When the solute Mg on the (111) surface of Cu (space group Fm-3m) (unreconstructed, with the A step (close-packed, with a square microfacet), on the vicinal (557) surface with terraces 12.4 Å wide, one Mg per 7.6 Å of step, with Mg as an adatom on the terrace, in an hcp hollow) is calculated with PBEsol, the z − z(unrelaxed terrace) is 2.01 Å and the nearest Mg–Cu separation is 2.54 Å. When atomic N_ads on the (111) face of cubic Co (space group #225) (unreconstructed, with the B step (close-packed, with a triangular microfacet), on the vicinal (332) surface with terraces 11.3 Å wide, one N per 7.3 Å of step, with N in the terrace's middle, in an fcc hollow, bonded to 3 Co of the terrace) is calculated with PBEsol, the z − z(unrelaxed terrace) is 1.05 Å and the nearest N–Co separation is 1.75 Å.